HfN in P63/mmc, (10-10) surface, 13.6 Å film | DFT-PBEsol | electronic density of states near the Fermi level (within about 0.2 eV) 0.338 states/eV per atom
triclinic Ga4Al2As3P3 in No. 1 | MACE-MPA-0 (machine-learned potential) | Hill shear modulus 38.73 GPa | isotropic Young's modulus in the Voigt–Reuss–Hill (VRH) scheme 100.2 GPa | Γ-point frequency of the computational cell's topmost phonon branch 389.0 1/cm | enthalpy of mixing ΔH_mix from the Cc end members Ga2AlP3 and Ga2AlAs3 -1.818 meV atom⁻¹ | ν (Hill average) 0.293 | empirically estimated Vickers hardness 5.849 GPa